Computed values

Nd₇S₆Cl₉ (P2/c) by r2SCAN+rVV10 -> hole mass (along c) 0.43 m_e